{"formula": "In2Ga2GeO8", "sg": "P1, No. 1", "case": "Al at the Ga position (6-fold site), 1 out of 4", "xc": "HSE06@PBE", "theoretical widest band gap in the vicinity of the Fermi level [eV]": 3.245, "theoretical highest occupied to lowest unoccupied eigenvalue gap [eV]": 3.245}